compound	symmetry	case	functional	remark	result
CoFeBaP2O8	R3	-	CHGNet 0.3.0 (machine-learned potential)	-	c44 18.56 GPa; Poisson's ratio (Voigt–Reuss–Hill average) 0.316; isotropic aggregate VP 4.310 km s⁻¹; transverse elastic wave velocity in the polycrystal 2.237 km s⁻¹; Debye temperature derived from elastic moduli 318.5 K
HgCd2S3	P3m1	-	Stillinger-Weber (force field)	-	c44 32.01 GPa; Poisson's ratio (Voigt–Reuss–Hill average) 0.266; isotropic aggregate VP 4.366 km s⁻¹; transverse elastic wave velocity in the polycrystal 2.464 km s⁻¹; Debye temperature derived from elastic moduli 279.3 K
CdBeSiO4	I-4	-	SevenNet-0+D3(BJ) (machine-learned potential)	-	c44 58.84 GPa; Poisson's ratio (Voigt–Reuss–Hill average) 0.290; isotropic aggregate VP 6.244 km s⁻¹; transverse elastic wave velocity in the polycrystal 3.396 km s⁻¹; Debye temperature derived from elastic moduli 501.4 K
ZnRu2W	Fm-3m	-	vdW-DF3-opt1	-	c44 132.6 GPa; Poisson's ratio (Voigt–Reuss–Hill average) 0.319; isotropic aggregate VP 5.682 km s⁻¹; transverse elastic wave velocity in the polycrystal 2.928 km s⁻¹; Debye temperature derived from elastic moduli 405.4 K
NiLaO6Cl	P312	-	CHGNet 0.3.0 (machine-learned potential)	not the ground state	c44 42.85 GPa; Poisson's ratio (Voigt–Reuss–Hill average) 0.378; isotropic aggregate VP 6.203 km s⁻¹; transverse elastic wave velocity in the polycrystal 2.747 km s⁻¹; Debye temperature derived from elastic moduli 398.1 K
CuPdLa2Sb2O2	P-4m2	-	MACE-MPA-0 (machine-learned potential)	-	c44 28.47 GPa; Poisson's ratio (Voigt–Reuss–Hill average) 0.325; isotropic aggregate VP 3.930 km s⁻¹; transverse elastic wave velocity in the polycrystal 2.001 km s⁻¹; Debye temperature derived from elastic moduli 243.6 K
Pd18Cr2MgLi3	I4mm	-	SevenNet-0 (machine-learned potential)	not the ground state	c44 55.15 GPa; Poisson's ratio (Voigt–Reuss–Hill average) 0.370; isotropic aggregate VP 4.391 km s⁻¹; transverse elastic wave velocity in the polycrystal 1.993 km s⁻¹; Debye temperature derived from elastic moduli 271.6 K
Ba2Cu2STeF2	P4mm	-	PET-MAD-S 1.6 (machine-learned potential)	-	c44 26.16 GPa; Poisson's ratio (Voigt–Reuss–Hill average) 0.315; isotropic aggregate VP 3.876 km s⁻¹; transverse elastic wave velocity in the polycrystal 2.016 km s⁻¹; Debye temperature derived from elastic moduli 243.5 K
GaCo4Pt4	I4/mmm	-	MACE-MPA-0 (machine-learned potential)	-	c44 128.2 GPa; Poisson's ratio (Voigt–Reuss–Hill average) 0.314; isotropic aggregate VP 4.771 km s⁻¹; transverse elastic wave velocity in the polycrystal 2.486 km s⁻¹; Debye temperature derived from elastic moduli 347.0 K
LaIrCoSi2	I-4m2	-	MACE-MPA-0 (machine-learned potential)	-	c44 83.74 GPa; Poisson's ratio (Voigt–Reuss–Hill average) 0.264; isotropic aggregate VP 5.057 km s⁻¹; transverse elastic wave velocity in the polycrystal 2.865 km s⁻¹; Debye temperature derived from elastic moduli 368.9 K
WLi4O5	I4	-	SevenNet-l3i5 (machine-learned potential)	-	c44 76.48 GPa; Poisson's ratio (Voigt–Reuss–Hill average) 0.205; isotropic aggregate VP 5.068 km s⁻¹; transverse elastic wave velocity in the polycrystal 3.087 km s⁻¹; Debye temperature derived from elastic moduli 482.9 K
Sn2LaBaO6	P4/mmm	-	PET-OMat-S (machine-learned potential)	-	c44 55.65 GPa; Poisson's ratio (Voigt–Reuss–Hill average) 0.284; isotropic aggregate VP 5.691 km s⁻¹; transverse elastic wave velocity in the polycrystal 3.123 km s⁻¹; Debye temperature derived from elastic moduli 419.6 K
Mn2Ni5Cu	I4/mmm	-	MACE-MPA-0 (machine-learned potential)	-	c44 124.0 GPa; Poisson's ratio (Voigt–Reuss–Hill average) 0.278; isotropic aggregate VP 6.055 km s⁻¹; transverse elastic wave velocity in the polycrystal 3.355 km s⁻¹; Debye temperature derived from elastic moduli 491.2 K
Bi2Zn2Ca	P-3m1	-	BEEF-vdW	doubtful: the cell is unstable against strain in DFT	c44 2.79 GPa; Poisson's ratio (Voigt–Reuss–Hill average) 0.376
Bi4Ta3	I4/mmm	-	MACE-MPA-0 (machine-learned potential)	-	c44 2.95 GPa; Poisson's ratio (Voigt–Reuss–Hill average) 0.328
CdPd3	Pm-3m	-	PBEsol	-	c44 70.47 GPa; Poisson's ratio (Voigt–Reuss–Hill average) 0.382; isotropic aggregate VP 4.424 km s⁻¹; transverse elastic wave velocity in the polycrystal 1.936 km s⁻¹; Debye temperature derived from elastic moduli 261.1 K
GaAu2PtSc4	R-3m	constrained to the Sc4PtCu2Ga lattice	PET-OMat-S (machine-learned potential)	-	c44 34.78 GPa; Poisson's ratio (Voigt–Reuss–Hill average) 0.370; isotropic aggregate VP 4.463 km s⁻¹; transverse elastic wave velocity in the polycrystal 2.026 km s⁻¹; Debye temperature derived from elastic moduli 260.1 K
BiSnInMg	P4mm	-	SevenNet-l3i5 (machine-learned potential)	-	c44 4.62 GPa; Poisson's ratio (Voigt–Reuss–Hill average) 0.455; isotropic aggregate VP 2.599 km s⁻¹; transverse elastic wave velocity in the polycrystal 0.749 km s⁻¹; Debye temperature derived from elastic moduli 84.35 K
potassium hydrogen fluoride (KHF2)	C2/m	constrained to the TlHF2 lattice	SevenNet-0 (machine-learned potential)	-	c44 4.95 GPa; Poisson's ratio (Voigt–Reuss–Hill average) 0.227; isotropic aggregate VP 3.398 km s⁻¹; transverse elastic wave velocity in the polycrystal 2.019 km s⁻¹; Debye temperature derived from elastic moduli 245.4 K
CuRhTi6	I4/mmm	-	PET-MAD-S 1.6 (machine-learned potential)	-	c44 83.47 GPa; Poisson's ratio (Voigt–Reuss–Hill average) 0.320; isotropic aggregate VP 5.564 km s⁻¹; transverse elastic wave velocity in the polycrystal 2.863 km s⁻¹; Debye temperature derived from elastic moduli 380.4 K
YRu2Cu3	P6/mmm	-	PET-OMat-S (machine-learned potential)	-	c44 60.84 GPa; Poisson's ratio (Voigt–Reuss–Hill average) 0.347; isotropic aggregate VP 4.808 km s⁻¹; transverse elastic wave velocity in the polycrystal 2.330 km s⁻¹; Debye temperature derived from elastic moduli 312.6 K
CoPt12Ni3	P4/mmm	-	EAM (force field)	-	c44 97.93 GPa; Poisson's ratio (Voigt–Reuss–Hill average) 0.371; isotropic aggregate VP 4.389 km s⁻¹; transverse elastic wave velocity in the polycrystal 1.985 km s⁻¹; Debye temperature derived from elastic moduli 277.2 K
BiInCsH	P3m1	-	PBEsol	-	c44 12.59 GPa; Poisson's ratio (Voigt–Reuss–Hill average) 0.267; isotropic aggregate VP 2.455 km s⁻¹; transverse elastic wave velocity in the polycrystal 1.384 km s⁻¹; Debye temperature derived from elastic moduli 144.0 K
Pt8Ag	I4/mmm	-	SevenNet-l3i5 (machine-learned potential)	-	c44 71.75 GPa; Poisson's ratio (Voigt–Reuss–Hill average) 0.384; isotropic aggregate VP 3.712 km s⁻¹; transverse elastic wave velocity in the polycrystal 1.612 km s⁻¹; Debye temperature derived from elastic moduli 215.3 K